r2SCAN predicts that Cs<sub>2</sub>Li<sub>2</sub>Pb<sub>5</sub> in #38 has a formation energy of -0.2 eV/atom.

r2SCAN predicts that MgCoGe in #74 has a formation energy of -0.1 eV/atom.